formula & system & functional & remark & mean bond length ⟨r⟩ of the stretching bonds [Å] \\
\hline
(101) surface of α-cristobalite SiO$_{2}$ with 4.9 Q³ silanols/nm² & band of the Si-O stretch of OH bonded to Si and Zr (one mode per cell) at the reacting site after the step O-SiMe3* + ZrCl4 → O-ZrCl3* + SiMe3Cl (earlier: SiMe3(NMe2) binds at O-H and loses NMe2 as HNMe2), 1.6 nm² cell & rev-vdW-DF2 & the product may have lower forms & 1.684 \\